DFT-PBEsol predicts that monoclinic Nb2ScYO8 (P2, no. 3) (remark: doubtful) has an average electron effective mass of 2.11 m_e.
DFT (LDA) predicts that a sheet of orthorhombic SnGeS2 (Pmc21, no. 26) (2 layers thick) has an average electron effective mass of 0.57 m_e.
DFT (r2SCAN) gives AlIn2Ga5As8 (Cm) an average electron effective mass of 0.05 m_e.
DFT-PBEsol predicts that rhombohedral GaIn2ScO6 (R3, no. 146) has an average electron effective mass of 0.27 m_e.
r2SCAN+D3(BJ) predicts that monoclinic Bi3SbS2Se4 (Cm, no. 8) has an average electron effective mass of 0.17 m_e.
DFT-PBEsol gives orthorhombic AuAgLi2O2 (Fmmm, no. 69) an average electron effective mass of 0.74 m_e.
DFT (r2SCAN) gives a sheet of beta-ZrNCl (3 layers thick) an average electron effective mass of 0.54 m_e.
DFT-PBEsol predicts that defect chalcopyrite In2CdSe4 (I-4, no. 82) has an average electron effective mass of 0.10 m_e. Experiment gives In2CdSe4 (phase not stated) an electron mass of 0.15 m_e (approximate, thermoelectric power).
r2SCAN+rVV10 predicts that a sheet of 2H-GaS (3 layers thick) has an average electron effective mass of 0.52 m_e.
TPSS gives monoclinic In2SiGeO7 (Cm, no. 8) an average electron effective mass of 0.31 m_e.
rev-vdW-DF2 gives rhombohedral GeSiO3 (R-3, no. 148) an average electron effective mass of 0.97 m_e.
DFT (r2SCAN) gives rhombohedral AlInSc2N4 (R-3m, no. 166) an average electron effective mass of 0.55 m_e.
DFT (LDA) gives a sheet of monoclinic Ga3InSe4 (Cm, no. 8) (layer count 1) an average electron effective mass of 0.15 m_e.
AM05 predicts that monoclinic Ga2AlInAsPSb2 (Cm, no. 8) has an average electron effective mass of 0.04 m_e.
RPBE predicts that monoclinic ScLuLa2O6 (Pm, no. 6) has an average electron effective mass of 0.70 m_e.
DFT (r2SCAN) gives a sheet of Mo2TeSSe2 an average electron effective mass of 0.48 m_e.
WC predicts that orthorhombic GaTlTeSe (Ima2, no. 46) (remark: doubtful: the gap is so narrow that the bands may be inverted) has an average electron effective mass of 0.40 m_e.
DFT-PBE gives monoclinic ZnBe3STe2Se (Cm, no. 8) an average electron effective mass of 0.29 m_e.
DFT (LDA) predicts that orthorhombic Hg3CdI2Br6 (Pmm2, no. 25) has an average electron effective mass of 0.20 m_e.
DFT-PBEsol gives triclinic TiNa8SiO8 (P1, no. 1) an average electron effective mass of 0.51 m_e.
rVV10 gives Sn2Pt2S3Se5 (Pm) (remark: doubtful) an average electron effective mass of 0.86 m_e.
DFT-PBEsol predicts that monoclinic AlInO3 (Cm, no. 8) has an average electron effective mass of 0.25 m_e.
AM05 predicts that a sheet of monoclinic Sn2TiS6 (C2/m, no. 12) (2 layers thick) has an average electron effective mass of 1.07 m_e.
GFN1-xTB (tight binding) gives cubic Cu4IBr3 (P-43m, no. 215) an average electron effective mass of 0.28 m_e.
PBE+D3(BJ) predicts that a sheet of hexagonal WS2 (P63/mmc, no. 194) (layer count 1) has an average electron effective mass of 0.31 m_e.
r2SCAN+D3(BJ) gives monoclinic Bi2Sb2SeTe5 (Pm, no. 6) an average electron effective mass of 0.16 m_e.
optB88-vdW predicts that SrZnOS (Cmcm) has an average electron effective mass of 0.25 m_e.
PBE+D3(BJ) predicts that a sheet of In5GaSe5S (Cm) (1 layer) has an average electron effective mass of 0.19 m_e.
DFT-PBEsol predicts that CdSnPbCl6 (P312) has an average electron effective mass of 0.37 m_e.
r2SCAN+D3(BJ) predicts that trigonal Sn2Pb3GeP6 (P31m, no. 157) has an average electron effective mass of 0.33 m_e.
DFT-PBEsol predicts that monoclinic AlGa3InPAs4 (Cm, no. 8) has an average electron effective mass of 0.05 m_e.
GFN1-xTB (tight binding) gives rhombohedral B8N4AsP3 (R3m, no. 160) an average electron effective mass of 0.61 m_e.